First-principles data

Zn5Ga (space group R32); DFT-PBE; density of states N(E) averaged over approximately EF ± 0.2 eV 0.218 states/eV per atom
K2NiF4-type Sr2CrO4; DFT-PBEsol; density of states N(E) averaged over approximately EF ± 0.2 eV 0.374 states/eV per atom; spin polarization near the Fermi level 90.18 %; maximum atom-resolved spin moment 1.764 Bohr magnetons
Sn2Pb3Si3 (space group R3m), -2% biaxial strain parallel to (0001); DFT-PBEsol (remark: doubtful: the k-mesh, or the interpolation on it, may be too coarse); density of states N(E) averaged over approximately EF ± 0.2 eV 0.131 states/eV per atom
CaMnPBr (space group Pmm2), in the CaMnAsBr lattice; DFT-PBEsol; density of states N(E) averaged over approximately EF ± 0.2 eV 0.203 states/eV per atom; mean magnitude of the group velocity on the Fermi surface 2.485 10⁵ m/s; spin polarization near the Fermi level -22.25 %; maximum atom-resolved spin moment 4.277 Bohr magnetons
TiWNi4 (space group C2/m); DFT-PBE; density of states N(E) averaged over approximately EF ± 0.2 eV 0.637 states/eV per atom
Ta3Se4S2, freestanding sheet; DFT-PBE; density of states N(E) averaged over approximately EF ± 0.2 eV 0.495 states/eV per atom
SnCuPF (space group P4/mmm); DFT (LDA); density of states N(E) averaged over approximately EF ± 0.2 eV 0.147 states/eV per atom
TaMoSeTe3, freestanding sheet; LDA+SOC; density of states N(E) averaged over approximately EF ± 0.2 eV 0.725 states/eV per atom
AgCu2Sn (space group P-6m2), -0.8% biaxial strain in the (0001) plane; rSCAN; density of states N(E) averaged over approximately EF ± 0.2 eV 0.398 states/eV per atom; mean magnitude of the group velocity on the Fermi surface 10.03 10⁵ m/s
SnReSe4 (space group P-6m2); optB88-vdW; density of states N(E) averaged over approximately EF ± 0.2 eV 0.568 states/eV per atom
Co3NiGe4 (space group R3), -0.8% biaxial strain in the (0001) plane; BLYP (remark: doubtful: the k-mesh, or the interpolation on it, may be too coarse); density of states N(E) averaged over approximately EF ± 0.2 eV 0.482 states/eV per atom
NbWSi4 (space group Amm2), +2.4% biaxial strain parallel to (010); DFT-r2SCAN; density of states N(E) averaged over approximately EF ± 0.2 eV 0.550 states/eV per atom; average of the two in-plane principal stresses (tension taken as positive) 7.368 GPa
Zr2CN (space group R-3m), -0.5% biaxial strain parallel to (0001); LAK; density of states N(E) averaged over approximately EF ± 0.2 eV 0.232 states/eV per atom; mean magnitude of the group velocity on the Fermi surface 8.771 10⁵ m/s
PdCoSi4 (space group R-3m); DFT-PBE; density of states N(E) averaged over approximately EF ± 0.2 eV 0.176 states/eV per atom
SnSiS (space group P4/nmm), under 6 GPa pressure; WC; density of states N(E) averaged over approximately EF ± 0.2 eV 0.226 states/eV per atom
Au3Pd4Sn2 (space group P-3m1); DFT-PBEsol (remark: doubtful); density of states N(E) averaged over approximately EF ± 0.2 eV 0.712 states/eV per atom
TaAlW5Mo (space group R3m); DFT-PBEsol; density of states N(E) averaged over approximately EF ± 0.2 eV 0.653 states/eV per atom
CaIn (space group Pm-3m); DFT (LDA) (remark: doubtful); density of states N(E) averaged over approximately EF ± 0.2 eV 0.480 states/eV per atom
LuAuGe (space group P63mc); PW91 (remark: doubtful); density of states N(E) averaged over approximately EF ± 0.2 eV 0.139 states/eV per atom
HfNb3Al2C2 (space group P3m1); DFT-PBE; density of states N(E) averaged over approximately EF ± 0.2 eV 0.380 states/eV per atom
RuIr (space group P4/mmm), +1.5% shear strain between [001] and [110]; DFT-PBEsol; density of states N(E) averaged over approximately EF ± 0.2 eV 0.885 states/eV per atom; mean magnitude of the group velocity on the Fermi surface 6.937 10⁵ m/s; energy difference ΔE with respect to the unstrained lattice 2.950 meV per atom; shear stress component 4.561 GPa
NbSn2S6 (space group P-3m1); rev-vdW-DF2; density of states N(E) averaged over approximately EF ± 0.2 eV 0.276 states/eV per atom
MnAu2 (space group I4/mmm); DFT-PBE; density of states N(E) averaged over approximately EF ± 0.2 eV 0.334 states/eV per atom; mean magnitude of the group velocity on the Fermi surface 7.881 10⁵ m/s; spin polarization near the Fermi level -5.84 %; maximum atom-resolved spin moment 3.888 Bohr magnetons; vs expt.: ordered moment = 3 μB (CaC2 type, for Mn)
NbSnSe2Te2 (space group P-6m2), at 3 GPa; DFT-PBEsol; density of states N(E) averaged over approximately EF ± 0.2 eV 0.515 states/eV per atom